Task: estimate the HSE06 result for S at the O position complexed with Ti at the Hf position (S<sub>O</sub>–Ti<sub>Hf</sub>) in baddeleyite-type HfO<sub>2</sub> (charge -2, spin 1, on the O site with 3 Hf at a mean 2.08 Å, about C1 symmetry, nucleus: O with 3 Hf at 2.10 to 2.15 Å and 1 Ti at 2.22 Å, 2.22 Å from the atom with the most spin) (remark: the sign means little, as η is near 1).
Answer: oxygen-17 quadrupole coupling constant (QCC) 0.86 MHz and nuclear quadrupole coupling asymmetry η 0.90